{"formula": "gallium(III) arsenide (GaAs)", "case": "Si atom occupying an As lattice site, using elemental reference phases for the atomic chemical potentials", "xc": "r²SCAN with HSE06 band edges", "remark": "not checked against measurements", "defect formation energy with EF halfway between the VBM and CBM [eV]": 1.18, "most stable charge state with the Fermi level at midgap [e]": -1}